Calculated properties

- ZrRuFeSn (F-43m), uniaxial strain ∥ [110]: +2.4%: r2SCAN (remark: without LO-TO splitting) highest optical phonon frequency at Γ 230 cm-1